Zn3BeS4 (R3m), Sn substituting for S (SnS)
functional: r2SCAN, against HSE06's band edges
donor ionization energy: 2.19 eV
defect acceptor level above the valence band edge: 2.36 eV
deepest defect energy level (above the VBM or below the CBM, whichever is closer): 1.64 eV